Calculated properties

Formula & Symmetry & System & Theory & Indium-115 quadrupole coupling constant eQV_zz/h [MHz] & N↑ − N↓ in the atom's Voronoi cell [electrons] \\
\hline
bixbyite In2O3 & Ia-3 & Rh on In's site, charge +2, spin 1, on the In site with 6 O at a mean 2.18 Å, about Ci symmetry, nucleus: In with 6 O at 2.12 to 2.28 Å, 3.35 Å from the atom with the most spin, mean of 2 alike & r2SCAN on HSE06 geometries & 148 & -0.001 \\